Simulation summary

GFN1-xTB (tight binding) gives GeSi5 (space group Imm2) a volume of 22.4 Å³ per atom.
HSE06@PBE gives Cs2Te (space group P63/mmc) a calculated smallest direct gap of 2.812 eV. In experiments on Cs2Te (Pnma), the band gap is 3.3 eV.